Simulation summary

1. V2SiO5 (I41/amd), -4.5% uniaxial strain along [001]: GGA-PBEsol N(E) within ~0.4 eV of EF 0.587 states/eV per atom, spin polarisation of the electronic states near the Fermi level 78.70 %, maximum site-projected spin moment 1.442 μB, elastic strain energy 12.06 meV atom⁻¹, uniaxial stress σ (positive in tension) -7.686 GPa
2. HfCuAl2 (C2/m): r2SCAN+SOC N(E) within ~0.4 eV of EF 0.353 states/eV per atom
3. In6N3PAs2 (P31m), at 8 GPa: HSE06 N(E) within ~0.4 eV of EF 0.093 states/eV per atom
4. Sn4Ge3PbSi2 (R3m): r²SCAN N(E) within ~0.4 eV of EF 0.105 states/eV per atom, maximum phonon frequency at Γ (simulation cell) 335.6 cm-1, energy of mixing ΔE_mix (reference states: Sn4Ge3Si3 and Sn4Ge3Pb3, both in space group R3m) 34.98 meV atom⁻¹
5. ordered BaPtZn0.75Cd0.25 (Imm2): BEEF-vdW N(E) within ~0.4 eV of EF 0.442 states/eV per atom, energy of mixing ΔE_mix (reference states: BaPtZn and BaPtCd, both in space group P63/mmc) 4.054 meV atom⁻¹
6. SrAgBr6 (P-1): SOGGA N(E) within ~0.4 eV of EF 0.324 states/eV per atom
7. Hf2TaNbS4Se4 (C2/m): rVV10 N(E) within ~0.4 eV of EF 0.442 states/eV per atom, isotropic shear modulus μ (Hill approximation) 26.70 GPa, E_VRH 65.89 GPa, Voigt-Reuss-Hill Poisson ratio ν_VRH 0.234
8. Ca2Fe3CoSi2P2 (C2): r²SCAN N(E) within ~0.4 eV of EF 0.575 states/eV per atom, maximum phonon frequency at Γ (simulation cell) 424.4 cm-1, energy of mixing ΔE_mix (reference states: CaCo2SiP and CaFe2SiP, both in space group I4mm) -15.77 meV atom⁻¹
9. Cu2SnSeTe2 (Cmc21): r²SCAN N(E) within ~0.4 eV of EF 0.251 states/eV per atom
10. ordered Nb0.5Ta0.5Al5 (P312): HSE06 N(E) within ~0.4 eV of EF 0.398 states/eV per atom
11. ordered VMo0.25W0.75 (Fmmm): HSE06 N(E) within ~0.4 eV of EF 0.728 states/eV per atom, maximum phonon frequency at Γ (simulation cell) 311.6 cm-1, energy of mixing ΔE_mix (reference states: VMo and VW, both in space group Cmmm) 0.708 meV atom⁻¹
12. RhAl (R-3m): r²SCAN N(E) within ~0.4 eV of EF 0.325 states/eV per atom, isotropic shear modulus μ (Hill approximation) 118.2 GPa, E_VRH 300.1 GPa, single-crystal elastic constant C11 377.1 GPa, single-crystal elastic constant C12 139.4 GPa, single-crystal elastic constant C13 134.1 GPa
13. NbTi5C6 (P-3m1), +1.5% uniaxial strain along [0001]: HSE06 N(E) within ~0.4 eV of EF 0.159 states/eV per atom, elastic strain energy 3.751 meV atom⁻¹, uniaxial stress σ (positive in tension) 7.729 GPa
14. Pt4Ge (Cmmm): BEEF-vdW N(E) within ~0.4 eV of EF 0.604 states/eV per atom
15. Lu3Pd6AgAu2 (C2/m): GGA-PBEsol N(E) within ~0.4 eV of EF 0.247 states/eV per atom, isotropic shear modulus μ (Hill approximation) 62.26 GPa, E_VRH 164.4 GPa, maximum phonon frequency at Γ (simulation cell) 179.8 cm-1, energy of mixing ΔE_mix (reference states: LuPd2Ag and LuPd2Au, both in space group P4/mmm) -0.954 meV atom⁻¹, Voigt-Reuss-Hill Poisson ratio ν_VRH 0.320
16. YTe2 (P4/nmm): optPBE-vdW (remark: doubtful) N(E) within ~0.4 eV of EF 0.183 states/eV per atom
17. Hf2PdSi2 (Immm): optB88-vdW N(E) within ~0.4 eV of EF 0.552 states/eV per atom
18. IrCuAl2 (Cmme): vdW-DF3-opt1 N(E) within ~0.4 eV of EF 0.091 states/eV per atom
19. Nb3Mn2Pd (P4/mmm): BLYP N(E) within ~0.4 eV of EF 0.731 states/eV per atom
20. ZrAuPb (P-6m2), on the lattice of ZrAuGa: r2SCAN+SOC N(E) within ~0.4 eV of EF 0.512 states/eV per atom
21. PtNi3Ge2 (P4mm): HSE06 N(E) within ~0.4 eV of EF 0.164 states/eV per atom
22. L12 SnPt3 (Pm-3m): r²SCAN N(E) within ~0.4 eV of EF 0.320 states/eV per atom, isotropic shear modulus μ (Hill approximation) 64.56 GPa, E_VRH 176.6 GPa, single-crystal elastic constant C11 290.5 GPa, single-crystal elastic constant C12 189.3 GPa, single-crystal elastic constant C44 75.99 GPa
23. Ti3MgN2 (P63/mmc): r²SCAN N(E) within ~0.4 eV of EF 0.514 states/eV per atom
24. A15 Nb3Pt (Pm-3n): LAK N(E) within ~0.4 eV of EF 1.072 states/eV per atom
25. Ni5AuSn6 (R-3): vdW-DF-cx N(E) within ~0.4 eV of EF 0.486 states/eV per atom
26. Sc2HgAl (P4/mmm): r²SCAN N(E) within ~0.4 eV of EF 0.667 states/eV per atom, maximum phonon frequency at Γ (simulation cell) 293.1 cm-1
27. Zr8LiPdAg2 (I4/mmm): SCAN N(E) within ~0.4 eV of EF 0.685 states/eV per atom
28. Ta2Pd5RuSi4 (I4/mmm): r²SCAN N(E) within ~0.4 eV of EF 0.620 states/eV per atom, maximum phonon frequency at Γ (simulation cell) 314.6 cm-1
29. LaLuAg2Cu2Zn6 (Imm2): GGA-PBEsol N(E) within ~0.4 eV of EF 0.462 states/eV per atom
30. Y2ZnAl3 (P63/mmc): r2SCAN+D3(BJ)-ATM+SOC N(E) within ~0.4 eV of EF 0.577 states/eV per atom
31. ordered TiTaSe0.75S0.25 (I4mm): rVV10 N(E) within ~0.4 eV of EF 0.627 states/eV per atom, isotropic shear modulus μ (Hill approximation) 44.33 GPa, E_VRH 109.2 GPa, maximum phonon frequency at Γ (simulation cell) 311.8 cm-1, energy of mixing ΔE_mix (reference states: TiTaSe and TiTaS, both in space group P4/nmm) 2.223 meV atom⁻¹, Voigt-Reuss-Hill Poisson ratio ν_VRH 0.231
32. rock-salt InP (Fm-3m): r²SCAN (remark: doubtful) N(E) within ~0.4 eV of EF 0.491 states/eV per atom